Calculated properties

r2SCAN gives a Zn atom (with a share of the trapped electrons; neighbours O at 1.91, 1.95 and 2.02 Å; nearest metal In at 2.60 Å; 2.06 Å from the defect) at an O vacancy holding one H (charge -1; as H on metal; the missing O was bonded to 2 Ga and 1 Zn; nearest metals In at 1.8 Å, Zn at 2.1 Å, Ga at 2.7 Å, In at 3.0 Å and Ga at 3.1 Å) in amorphous In-Ga-Zn oxide (In:Ga:Zn = 1:1:2) (remark: not checked against measurements; a learned potential made the glass; it may ionize in a larger cell; metals trap two of the electrons, and in HSE06 such forms are almost never as stable as charge +1; without the cell's charged background, about 0.2 eV higher per unit of positive charge; with the core hole its sign may differ) an initial-state Zn 1s core-level binding energy shift relative to the Zn average in the defect-free film of 0.23 eV and an initial-state ΔBE(Zn 1s) vs. the same atom without the defect of 0.43 eV.
r2SCAN predicts that a Zn atom (bonded to 4 O; to 5 O without the defect; 2.60 Å from the defect) at an O vacancy holding two H (charge +2; as one H on metal and a hydroxyl; the missing O was bonded to 2 In, 1 Ga and 1 Zn; nearest metals Ga at 1.9 Å, In at 2.2 Å, In at 2.6 Å, Zn at 2.6 Å and Zn at 3.5 Å) in amorphous InGaZnO4 of low density (4.75 g/cm³) (remark: not checked against measurements; a learned potential made the glass; without the cell's charged background, about 0.2 eV higher per unit of positive charge; with the core hole its sign may differ) has an initial-state Zn 1s core-level binding energy shift relative to the Zn average in the defect-free film of 0.90 eV and an initial-state ΔBE(Zn 1s) vs. the same atom without the defect of 0.85 eV.
r2SCAN gives a Zn atom (bonded to 4 O; 2.52 Å from the defect) at interstitial H (charge +1; as a hydroxyl; nearest metals Zn at 2.4 Å, Zn at 2.4 Å, Zn at 2.4 Å, Zn at 2.5 Å and Zn at 2.5 Å) in amorphous indium-zinc oxide (1:5 In:Zn) (remark: not checked against measurements; a learned potential made the glass; without the cell's charged background, about 0.2 eV higher per unit of positive charge; with the core hole its sign may differ) an initial-state Zn 1s core-level binding energy shift relative to the Zn average in the defect-free film of 0.23 eV and an initial-state ΔBE(Zn 1s) vs. the same atom without the defect of -0.09 eV.
r2SCAN predicts that a Zn atom (bonded to 5 O; 3.16 Å from the defect) at interstitial H (charge -1; as H on metal; nearest metals In at 1.8 Å, In at 2.1 Å, Zn at 2.5 Å, Ga at 2.5 Å and Zn at 3.2 Å) in amorphous In-Ga-Zn oxide (In:Ga:Zn = 4:2:3) (remark: not checked against measurements; a learned potential made the glass; usually not the lowest form at this charge; without the cell's charged background, about 0.2 eV higher per unit of positive charge; with the core hole its sign may differ) has an initial-state Zn 1s core-level binding energy shift relative to the Zn average in the defect-free film of -0.64 eV and an initial-state ΔBE(Zn 1s) vs. the same atom without the defect of 0.23 eV.